triclinic TiNbO$_{4}$ (titanium niobium oxide) (P-1) by r2SCAN+U → magnetic moment 0.00 μB/atom
cubic Nb$_{8}$C$_{7}$ (niobium carbide) (Fm-3m) by r2SCAN meta-GGA → density 7.71 g/cm³, energy above competing phases 45 meV/atom, cohesive energy 7.61 eV/atom, states at Fermi level 0.40 per eV per atom
triclinic LiBa$_{4}$Ge$_{2}$ON$_{5}$ (P-1) by HSE06 hybrid DFT → calculated least direct gap 2.94 eV
rhombohedral CdSnI$_{6}$ (cadmium tin iodide) (R3), (10-14) surface by r2SCAN+rVV10 (remark: may be polar) → surface energy 0.22 J/m2
cubic BaYMnH$_{6}$ (barium yttrium manganese hydride) (F-43m) by HSEsol → electronic permittivity 5.78, lowest optical vibration at Γ 74 cm⁻¹, highest vibration at Γ, with the longitudinal shift 1514 cm⁻¹
hexagonal SrGa$_{2}$As$_{2}$O (P6$_{3}$mc) by r2SCANh → volume 21.3 Å³/atom
tetragonal CdInAlSiSb$_{4}$ (I-4), temperature: 300 by Boltzmann equation in PET-MAD, on a structure that the potential relaxed and DFT didn't → share of the lattice thermal conductivity that is tunnelling between modes at 300 K by the Boltzmann equation in a learned potential 0.58 %, share of the heat-carrying phonons' scattering that is by four-phonon collisions at 300 K by the Boltzmann equation in a learned potential 13.8 %, free path beyond which half of the heat is carried at 300 K by the Boltzmann equation in a learned potential 334.2 nm, lattice thermal conductivity along a at 300 K by the Boltzmann equation in a learned potential 10.06 W/(m K), lattice thermal conductivity along b at 300 K by the Boltzmann equation in a learned potential 10.06 W/(m K), lattice thermal conductivity along c at 300 K by the Boltzmann equation in a learned potential 8.35 W/(m K)
monoclinic trititanium pentaoxide (Cc) by r2SCAN+U with independent particles and r2SCAN+U's gap, where absorption reaches 1 per μm → photon energy at which absorption reaches 1 per μm 0.97 eV